First-principles data

AlGaB3N2P3 (space group Cm)
functional: MACE-MPA-0 (machine-learned potential)
remark: doubtful: the cell and its end members may not have kept one structure
energy relative to the composition-weighted average of Al₂B₃N₂P₃ and Ga₂B₃N₂P₃ in their Cm forms: 49.30 meV per atom